B2 CoGa (uniaxial strain ε = -1.2% along [110]) was studied in PET-OMAD-S (machine-learned potential), where its strain energy Es equals 0.586 meV/atom and its uniaxial stress (tension positive) equals -1.193 GPa. Within revPBE+D3(BJ), fluorite CaF2 (uniaxial strain ε = +2% along [001]) is found to have a strain energy Es of 2.465 meV/atom and a uniaxial stress (tension positive) of 2.662 GPa. Within MACE-MPA-0 (machine-learned potential), tetragonal Cd7Sn (P4/mmm) (+1.5% shear deformation between [001] and [100]) is found to have a strain energy Es of -0.043 meV/atom and a shear component of the stress tensor of -0.038 GPa. Within DFT (PBEsol), ScGe2NbO6 (Amm2) (-3% biaxial strain in the (001) plane, other dimensions held) is found to have a strain energy Es of 22.68 meV/atom and an average in-plane stress (tensile positive) of -9.743 GPa. rhombohedral ZnGaPS (R3m) (biaxially strained by -1% in the (0001) plane) was studied in r2SCAN meta-GGA, where its strain energy Es equals 2.570 meV/atom and its average in-plane stress (tensile positive) equals -1.933 GPa. PtNi4Zn5 (C2/m) (-1.5% uniaxial strain along [100]) was studied in DFT (PBEsol), where its strain energy Es equals 1.060 meV/atom and its uniaxial stress (tension positive) equals -1.799 GPa. Within CHGNet 0.3.0 (machine-learned potential), a sheet of GeSSe (+1.2% uniaxial strain in its plane, at right angles to a shortest lattice vector) is found to have a strain energy Es of 0.691 meV/atom and a uniaxial membrane stress (negative in compression) of 0.382 N/m. orthorhombic MnCoF4 (Cmmm) (uniaxial strain ε = -0.8% along [100]) was studied in MACE-MPA-0 (machine-learned potential), where its strain energy Es equals 0.310 meV/atom and its uniaxial stress (tension positive) equals -0.929 GPa. rhombohedral Bi2FeAlO6 (R3) (+6.75% shear deformation between [1-100] and [0001]) was studied in MACE-MPA-0+D3(BJ) (machine-learned potential), where its strain energy Es equals 8.176 meV/atom and its shear component of the stress tensor equals 3.135 GPa. monoclinic LiAgGeS3 (P21) (biaxially strained by +1% in the (001) plane) was studied in DFT (PBE), where its strain energy Es equals 0.854 meV/atom and its average in-plane stress (tensile positive) equals 0.628 GPa. Within Tersoff (force field), orthorhombic ordered Ge0.75Si0.25 (Pmn21) (uniaxial strain ε = -0.75% along [001]) is found to have a strain energy Es of 0.573 meV/atom and a uniaxial stress (tension positive) of -1.101 GPa. Within Stillinger-Weber (force field), trigonal ordered Cd0.5Zn0.5S (P3m1) (biaxially strained by +3% in the (10-10) plane) is found to have a strain energy Es of 16.39 meV/atom and an average in-plane stress (tensile positive) of 3.717 GPa. Within rev-vdW-DF2, trigonal ordered W0.75Mo0.25STe (P3m1) (biaxially strained by +1% in the (0001) plane) is found to have a strain energy Es of 2.483 meV/atom and an average in-plane stress (tensile positive) of 1.952 GPa. TiTaSiGe (Cm) (+3.6% shear strain between [001] and [010]) was studied in PET-OMAD-S (machine-learned potential), where its strain energy Es equals 3.275 meV/atom and its shear component of the stress tensor equals 1.868 GPa. orthorhombic Ge5Si (Imm2) (biaxially strained by +1.5% in the (001) plane) was studied in DFT-LDA, where its strain energy Es equals 4.275 meV/atom and its average in-plane stress (tensile positive) equals 2.098 GPa. Within Stillinger-Weber (force field), tetragonal ordered Zn0.5Hg0.5S (P-4m2) (uniaxial strain ε = -0.75% along [100]) is found to have a strain energy Es of 0.327 meV/atom and a uniaxial stress (tension positive) of -0.617 GPa. Within CHGNet 0.3.0 (machine-learned potential), monoclinic Co5Ni (P2/m) (under biaxial strain of +1.5% in the (001) plane, other dimensions fixed) is found to have a strain energy Es of 4.684 meV/atom and an average in-plane stress (tensile positive) of 4.943 GPa. tetragonal TiSi3O8 (P-4m2) (uniaxial strain ε = +1% along [001]) was studied in rigid-ion Morse (force field), where its strain energy Es equals 0.395 meV/atom and its uniaxial stress (tension positive) equals 0.698 GPa. tetragonal ordered W0.75Mo0.25O3 (I4mm) (under biaxial strain of +1% in the (001) plane, other dimensions fixed) was studied in DFT (PBEsol) (remark: doubtful), where its strain energy Es equals 4.152 meV/atom. rhombohedral LuSc3Ga2Al2O12 (R3) (uniaxial strain ε = -1.2% along [0001]) was studied in DFT (PBE), where its strain energy Es equals 0.925 meV/atom and its uniaxial stress (tension positive) equals -2.307 GPa. orthorhombic Ag3Zn3Sn2 (Pmm2) (+1.12% shear deformation between [010] and [001]) was studied in DFT (PBE), where its strain energy Es equals -0.034 meV/atom and its shear component of the stress tensor equals -0.009 GPa. zircon-type LaVO4 (biaxially strained by +2% in the (100) plane) was studied in PET-OMat-S (machine-learned potential), where its strain energy Es equals 9.310 meV/atom and its average in-plane stress (tensile positive) equals 4.552 GPa. Within PET-OMat-S+D3(BJ) (machine-learned potential), monoclinic ordered LaTa0.5Nb0.5O4 (C2) (biaxially strained by -2.25% in the (100) plane) is found to have a strain energy Es of 8.631 meV/atom and an average in-plane stress (tensile positive) of -4.746 GPa. HgGeSe2 (Pmn21) (+1.2% biaxial strain in the (001) plane) was studied in DFT (PBE) (remark: doubtful: it relaxed to a cell whose proportions differ from the given one's by over 8%), where its strain energy Es equals 0.579 meV/atom and its average in-plane stress (tensile positive) equals 0.419 GPa.